First-principles data

| compound | symmetry | theory | remark | result |
|---|---|---|---|---|
| VTiSr2O6 | C2/m | r2SCAN+U | - | first-order pressure coefficient of the electronic gap -11.6 meV/GPa; calculated ∂Eg/∂(ln V) 2.20 eV; calculated rate of change of the minimum vertical gap with the natural logarithm of volume 1.26 eV; volume dependence of the magnetic moment, ∂ln m/∂ln V 0.54; hydrostatic bulk modulus 189 GPa |
| Li3Co3P4O16 | P1 | DFT-HSE06 | - | calculated Eg 2.37 eV |
| PdNiTi2 | Pmm2 | DFT-r2SCAN | - | Ti 3d partial density of states at the Fermi level per eV per Ti atom 1.21; Ni 3d partial density of states at the Fermi level per eV per Ni atom 0.54; Pd 4d partial density of states at the Fermi level per eV per Pd atom 0.20 |
| AgTaP2O8 | C2/m | r2SCAN shifted to the HSE06 gap | - | long-wavelength refractive index 1.72; clamped-ion dielectric permittivity ε(∞) 2.97; RI at 589 nm 1.75; optical anisotropy Δn in the long-wavelength limit 0.027; refractive-index anisotropy at 589 nm 0.030; Abbe value 33 |
| paraelectric SbSI | - | r2SCAN+rVV10 | - | antimony electric field gradient (Vzz) -20.0 ×10²¹ V/m²; EFG asymmetry parameter η at the Sb site 0.09; Sb NQCC (absolute value) 263 MHz; highest zero-field quadrupole resonance frequency of the Sb nuclei 78.8 MHz; sulfur electric field gradient (Vzz) -6.90 ×10²¹ V/m²; EFG asymmetry parameter η at the S site 0.93 |
| Tm6SeO12 | R-3 | DFT-HSE06 | 4f levels left out | calculated minimum direct band gap 4.00 eV |
| Mg2Cs3Br7 | I4/mmm | r2SCAN+rVV10 | - | electron band mass 0.44 m_0 |
| Zr4InC2Bi | P-6m2 | DFT-r2SCAN | - | unscreened intraband plasma energy 4.17 eV; minimum principal-axis bare plasma energy ħω_p,min 1.88 eV; position of the lowest plasmon resonance 16.03 eV; absorptance averaged over the solar spectrum in the opaque limit 43 %; visible light transmittance of a 10 nm film 27 %; spectral width of the hyperbolic regime 0.00 eV |
| Mg4Y3 | I4/mmm | DFT-r2SCAN | - | σ_abs/V for a small spherical nanoparticle in water at λ = 400–700 nm 21 μm²/μm³; σ_abs/V for a small spherical nanoparticle in water at λ = 700–1350 nm 5.7 μm²/μm³ |
| V3ZrS6 | P6_322 | DFT-r2SCAN | - | Zr 4d partial density of states at the Fermi level per eV per Zr atom 0.89; V 3d partial density of states at the Fermi level per eV per V atom 0.79; S 3p partial density of states at the Fermi level per eV per S atom 0.079 |
| OsSr3N3 | P6_3/m | DFT-r2SCAN | - | 5d-projected electron count per Os site in the occupied bands 6.0; osmium 5d band centre (filled states only, valence band top at zero) -4.62 eV; 2p-projected electron count per N site in the occupied bands 4.4; nitrogen 2p band centre (filled states only, valence band top at zero) -4.22 eV |
| In7AuLa2 | P4mm | DFT-r2SCAN | - | unscreened intraband plasma energy 2.90 eV; minimum principal-axis bare plasma energy ħω_p,min 1.86 eV; position of the lowest plasmon resonance 11.43 eV; LSPR quality factor −ε′/ε″ (λ = 633 nm) 0.19; absorptance averaged over the solar spectrum in the opaque limit 35 %; visible light transmittance of a 10 nm film 17 % |
| MoCo4Pt | F-43m | DFT-r2SCAN | - | absolute local spin moment on Mo including SOC 0.70 Bohr magnetons; absolute local spin moment on Co including SOC 1.90 Bohr magnetons; spin contribution to the total magnetic moment with SOC 6.42 μB per formula unit |
| Fe2CdTlI8 | P1 | r2SCAN+U+rVV10 | - | average partial charge on thallium by Bader partitioning 0.64 e; average partial charge on cadmium by Bader partitioning 0.89 e; average partial charge on iron by Bader partitioning 1.09 e; average partial charge on iodine by Bader partitioning -0.46 e |
| Sr2Rb3SbO6 | C2/m | DFT-HSE06 | - | calculated minimum direct band gap 3.86 eV; calculated band gap with SOC 3.86 eV; calculated lowest direct energy gap with spin–orbit effects 3.86 eV |
| SrCuIn6 | P4/mmm | DFT-r2SCAN | - | unscreened intraband plasma energy 4.86 eV; minimum principal-axis bare plasma energy ħω_p,min 3.96 eV; position of the lowest plasmon resonance 11.14 eV; LSPR quality factor −ε′/ε″ (λ = 633 nm) 0.34; absorptance averaged over the solar spectrum in the opaque limit 32 %; visible light transmittance of a 10 nm film 17 % |
| Y2Ir5SnSi2 | P4/mbm | DFT-r2SCAN | - | σ_abs/V for a small spherical nanoparticle in water at λ = 400–700 nm 17 μm²/μm³; σ_abs/V for a small spherical nanoparticle in water at λ = 700–1350 nm 3.5 μm²/μm³ |
| LiBaCrF6 | P21/c | r2SCAN+U | - | shear elastic modulus 21.2 GPa; Young's modulus E 54.3 GPa; ν 0.28; D_calc 4.28 g/cc; hydrostatic bulk modulus 33.3 GPa; universal anisotropy factor AU 1.8 |
| TbRhGe2 | Immm | DFT-r2SCAN | - | 5d-projected electron count per Tb site in the occupied bands 2.1; centre of gravity of the occupied Tb 5d states with respect to the Fermi energy -2.72 eV; 4d-projected electron count per Rh site in the occupied bands 8.4; centre of gravity of the occupied Rh 4d states with respect to the Fermi energy -2.92 eV; 4s-projected electron count per Ge site in the occupied bands 1.4; centre of gravity of the occupied Ge 4s states with respect to the Fermi energy -8.86 eV |
| Tl2HAsO4 | P1 | DFT-r2SCAN | - | electron band mass 0.44 m_0 |
| Ta2NiMg2O8 | C2/c | r2SCAN+U | - | elastic stiffness C44 87.6 GPa; elastic stiffness C55 66.3 GPa; elastic stiffness C66 63.0 GPa; elastic stiffness C15 16.5 GPa; elastic stiffness C25 6.2 GPa; elastic stiffness C35 27.7 GPa |
| Ba2CaCuFe2F14 | C2/c | r2SCAN+U | - | elastic stiffness C46 -0.4 GPa |
| TlAuLi2 | F-43m | DFT-r2SCAN | - | λ at the reflectance dip 400 nm; dip reflectance 10 % |
| V5CAs3 | P63/mcm | r2SCAN with spin–orbit coupling | - | MCA constant -0.058 MJ/m³; magneto-crystalline anisotropy energy E_MCA -0.021 meV per magnetic atom |